At the PBEsol ΔSCF on HSE06 geometries level, an O atom (bonded to 3 Al at 1.80 to 1.81 Å; 2.7 Å from the defect's centre; 0.5 Å into the amorphous Al2O3 from the interface) at interstitial H (charge -1; 1.4 Å into the amorphous SiO2 from the interface) in a stack of a-Al2O3/a-SiO2 stack (remark: atoms' shifts narrowly missed their lab check; one small model of the interface) shows a core-level O 1s binding-energy shift (relative to the same atom without the defect) of -0.98 eV, an initial-state part of the O 1s shift (relative to the same atom without the defect) of -0.87 eV and a final-state (screening) part of the O 1s shift (relative to the same atom without the defect) of -0.11 eV.